DFT results

Within transition-state theory on r²SCAN+rVV10 (no better than guessing on published processes), the initial uptake of HfCl4 after the inhibitor bis(dimethylamino)dimethylsilane (100 Pa; a layer with a one-molecule gap in each cell wherever it stays) on bare Cu(111) surface against a hydroxylated ZrO$_{2}$($\bar{1}$11) surface of the monoclinic phase, with 4.5 bridging OH per nm² (precursor pressure at the surface 10 Pa) (remark: this method missed its lab check on sticking probabilities; first steps on ideal surfaces, not a film's selectivity; the limits are for a further step that takes 1 s or no time; this approach missed its lab check on selectivity; uptake on ZrO2 may be too high) is found to have a lower limit of log10 of the uptake rate on Cu(111) over that on ZrO2 (150 °C) of -3.0, a lower limit of log10 of the uptake rate on Cu(111) over that on ZrO2 (250 °C) of -5.5, a upper limit of log10 of the uptake rate on Cu(111) over that on ZrO2 (150 °C) of 0.0 and a upper limit of log10 of the uptake rate on Cu(111) over that on ZrO2 (250 °C) of 0.0.